Computed values

1. amorphous SiO2 between TiN(001) electrodes with 1.7 more O per nm², mean line of the regular O atoms 3 to 5.5 Å from the metal in the amorphous SiO2 in a stack: LAK ΔSCF on r²SCAN geometries (remark: one small model of the interface; the oxide's binding energies are probably too high) O 1s BE (vs. EF, calibrated to one measured line) 532.86 eV
2. polar orthorhombic (Pca21) Hf0.5Zr0.5O2 with Be on 3.12% of the cation sites and compensating vacancies on 1.56% of the O sites, stress-free, one quasi-random Zr16Hf15BeO63 cell, uniform polarization reversal through the tetragonal structure: DFT-LDA (remark: not checked against measurements) ferroelectric switching barrier 34.9 meV per formula unit, end-point energy difference of the switching path (final minus initial) at fixed dopant arrangement 15.5 meV per formula unit, spontaneous polarization Ps (half the switched charge along c) 49.5 μC/cm²
3. cubic CaF2 (Fm-3m, #225), fluorite-type structure, in shear on (111) along [11-2], other stresses relaxed: RPBE (remark: the same calculation in r2SCAN missed its lab check; in r2SCAN an instability sets in before the peak) theoretical strength in shear τth (first local maximum of the Cauchy stress) 4.66 GPa
4. polycrystalline CsCl-type RhAl wire with 1 nm of insulating liner, trench twice as deep as wide, 295 K, diffuse walls, no grain boundaries: LAK + a Boltzmann-Landauer line model (remark: not checked against measurements; some of the line model's inputs missed their lab checks) unit-length resistance of the line at a trench width of 12 nm 810 Ω/μm
5. w-GaN:Y with Y at 16.7% of cation sites, stress-free, one quasi-random Ga40Y8N48 cell, uniform polarization reversal through the layered hexagonal structure: HSE06 on r²SCAN+rVV10 geometries calculated electronic band gap (at the transition state) 2.36 eV
6. single Ca adatom on a free-standing pristine 1T-HfS2 monolayer: r²SCAN+rVV10 (remark: not checked against measurements; may not be converged; assumes that the spin changes freely) cross-layer diffusion barrier starting at the landing site 5.37 eV
7. the aqueous equilibrium [Cd(H2O)7]²⁺ + SO4²⁻ ⇌ [Cd(SO4)(H2O)5] + 2 H2O, ligand, in any protonation state: sulfate: r²SCAN-D4/SMD//B3LYP-D4 with no outer waters (remark: the same calculation in ωB97M-V/SMD missed its lab check; the method's mean absolute error on like measurements is 8.8 log units) common logarithm of the equilibrium binding constant at 25 °C 11.2
8. Si dangling bond (backed by two Ge and one O) with added Br near the interface of HfO2/SiO2 on Si0.75Ge0.25(001) strained to Si, 0.4 Å into the Si0.75Ge0.25 from interface 4, the lower (001) face of Si0.75Ge0.25 against SiO2: HSE06 hybrid DFT (remark: one site in one model; shallow levels aren't counted; a lower structure may be missing) stable charge state across the Si0.75Ge0.25 band gap 0.00 e
9. an O vacancy near the interface of SiO2 on GaN(1-100), 1.4 Å into the amorphous SiO2 from interface 2, at a site bonded to 2 Si, Fermi level at the VBM of GaN, against O2 molecules: HISS (remark: one site in one model; not checked against measurements) formation energy (q = +2) 1.72 eV, formation energy (q = +1) 3.97 eV, formation energy (q = 0) 5.61 eV
10. hydroxylated α-Al2O3(0001), with 15.3 bridging OH per nm², surface O atom (bonded to H and Al, and to Al of the adsorbate; donating 2 H bonds to O; 0.2 Å above the adsorbate-free surface's top heavy atom) beside intact adsorbed AlMeCl2, coverage 0.73 per nm²: r²SCAN on r²SCAN+rVV10 geometries ground-state partial charge on O from Bader analysis -1.56 e, Bader charge of O with the core hole (hole charge included) -0.95 e
11. OZn, Fe interstitial (Fe_i): r2SCAN meta-GGA Bader charge of the Fe atom in charge state +3 1.68 e, Bader charge of the Fe atom in charge state +2 1.28 e, Bader charge of the Fe atom in charge state +1 0.85 e
12. rutile TiO2 with 2 Zr for Ti in 8 formula units, one quasi-random cell, stress-free, space group P1, the ideal rutile cell's axes a ≤ b: GGA-PBEsol (remark: the same calculation in r2SCAN+rVV10 missed its lab check; the cell is polar, so this may be a frozen ferroelectric's response; undoped rutile TiO2 comes out much too soft) soft-mode frequency along the a axis 59 cm⁻¹, soft TO mode frequency for E ∥ b 48 cm⁻¹, soft-mode frequency (E ∥ c) 165 cm⁻¹, ratio of the soft-mode dielectric strength to the ionic permittivity along a 0.21, b-axis soft-mode contribution normalized to the b-axis ionic dielectric constant 0.37, Δε_soft/ε_ion along c 0.21
13. HfF4(100) with one added HfF4 unit, reaction Hf* + 4 F* + HI(g) → HfF3I(g) + HF(g) at the added Hf atom (originally bonded to 6 F), 1.52 nm² cell: rev-vdW-DF2//r²SCAN+rVV10 (remark: r2SCAN+rVV10 missed its lab check on which materials etch) ΔE_overall per atom removed 1.75 eV
14. Ni(CO)2⁻ formation from gaseous Ni(CO)3 by electron-induced dipolar dissociation with loss of CO⁺: r²SCAN-D4//ωB97X-D3(BJ) (remark: not checked against measurements; the double hybrid and the other functionals disagree) thermochemical threshold Eth(0 K) 14.76 eV
15. the reaction CH3C(CH2)CH3* → CH3C(CH)CH3* + H* on Ru(10-11): rev-vdW-DF2 (remark: not checked against measurements) reaction energy E_rxn, non-interacting separate adsorbates -0.40 eV
16. amorphous Ta2O5 with 4.7 OH per nm², ethanol adsorbed, 1.27 nm² cell: r²SCAN+rVV10 (remark: not checked against measurements; one patch of a glass that a learned potential made; the slab has a lower form) non-dissociative adsorption energy (negative if bound) -1.20 eV
17. HfO2:Nd (6.25 cat%) in the monoclinic P21/c phase with compensating V_O on 1.56% of sites, clamped to the polar phase's (111) plane at +2% biaxial strain, in its own lowest orientation, one quasi-random Hf30Nd2O63 cell: GGA-PBEsol (remark: not checked against measurements) short lattice constant of the pseudocubic cell 4.963 Å, intermediate pseudocubic lattice parameter 5.124 Å, longest edge of the pseudocubic cell 5.321 Å
18. beta-Si3N4 (P63/m), interstitial Pt, charge -1, spin 1/2, about C3h symmetry, nucleus: Si with 4 N at 1.76 to 1.78 Å, 2.58 Å from the atom with the most spin, mean of 3 alike: PBEsol on HSE06 geometries (remark: this charge is never the stable one; the isotropic part lacks core polarization) isotropic HFCC of ²⁹Si 3.69 MHz, b(²⁹Si) (A∥ = a + 2b) -2.35 MHz
19. amorphous mixed oxide of indium, gallium and zinc in the atomic proportions 2:1:1, In atom (bonded to 6 O; 3.81 Å from the defect) at an O vacancy holding two H (charge +2; as one H on metal and a hydroxyl; the missing O was bonded to 1 In, 1 Ga and 1 Zn; nearest metals Ga at 1.8 Å, Zn at 2.1 Å, In at 2.1 Å, Ga at 3.0 Å and Zn at 3.6 Å): LAK on r²SCAN geometries (remark: such values missed their lab check, which had only other elements; a learned potential made the glass; includes a lasting rearrangement of the glass; the sign means little, as η is near 1) ¹¹⁵In NQCC (C_Q) -86 MHz
20. gas-phase dissociative ionization e⁻ + SiMe2(NH2)2 → SiMe2(NH2)⁺ + NH2 + 2 e⁻: PBE0-D3(BJ)//ωB97X-D3(BJ) (remark: not checked against measurements) thermochemical threshold Eth(0 K) 10.21 eV
21. reaction ring-C6* → chain-C6* on Al-terminated γ-TiAl(110), chain-C6: a chain of bare carbon atoms, ring-C6: a ring of bare carbon atoms: rev-vdW-DF2 (remark: this method missed its lab check; the surface itself rearranges) forward activation barrier from the adsorbed reactant 0.55 eV
22. cubic Ir (Fm-3m, #225), unsupported Ø 0.92 nm nanowire with [111] axial orientation, made, 31 atoms per repeat: RPBE on rescaled r²SCAN geometries (remark: a lower magnetic state may have been missed; functionals differ widely on its moments) electronic density of states at the Fermi energy, N(EF) 1.58 states/(eV atom)
23. amorphous mixed oxide of indium, gallium and zinc in the atomic proportions 1:3:2, Zn atom (bonded to 4 O; 2.86 Å from the defect) at an O vacancy holding two H (charge +2; as one H on metal and a hydroxyl; the missing O was bonded to 2 Ga and 1 Zn; nearest metals Ga at 1.9 Å, Ga at 2.0 Å, Zn at 2.9 Å, Ga at 3.3 Å and Ga at 3.3 Å): LAK on r²SCAN geometries (remark: such values missed their lab check; a learned potential made the glass) ⁶⁷Zn C_Q 34.5 MHz
24. V_O–2H complex near the interface of a-Al2O3 on a-InGaZn4O7, 0.1 Å into the amorphous Al2O3 from interface 1: HISS (remark: one site in one model; shallow levels aren't counted; the passivant doesn't stay bonded at the defect) thermodynamically stable charge state with EF at the valence band maximum of amorphous InGaZn4O7 4 e, stable charge state at the CBM of amorphous InGaZn4O7 2 e